First-principles data

A surface Ru atom (bonded to O and 9 Ru, and to 2 C of the adsorbate; 0.9 Å below the adsorbate-free surface's top heavy atom) beside intact adsorbed RuCpEt(CO)2 on Ru(0001) slab with an ordered (2×2) overlayer of O adatoms in threefold hcp positions (¼ monolayer) (adsorbate coverage of 0.99 per nm²) was studied in RPBE ΔSCF on r²SCAN+rVV10 geometries (remark: its lab check passed, but had no case like this; at best metastable, as a reacted form is lower), where its Ru 3d5/2 binding energy (referenced to the Fermi level, calibrated to one measured line) equals 280.12 eV and its Ru 3d5/2 CLS relative to the substrate component equals 0.13 eV.